Calculated properties

formula & system & functional & remark & Si–H bond length in charge state +1 [Å] & Si-H stretch harmonic vibrational frequency in the +1 charge state [1/cm] & Si-H stretching-mode wavenumber including anharmonicity, charge state +1 [1/cm] & harmonic ν̃(Si–D) for defect charge +1 [1/cm] & Si-D local vibrational mode (LVM) frequency with anharmonic correction, charge state +1 [1/cm] \\
\hline
near-interface Si vacancy bearing 2 H atoms in the Si2N2O/Si(001) stack & depth in Si = 3.5 Å, relative to interface 1 & r2SCAN & one site in one model; a broken-symmetry spin state; this method missed its lab check & 1.491 & 2151 & 2072 & 1548 & 1507 \\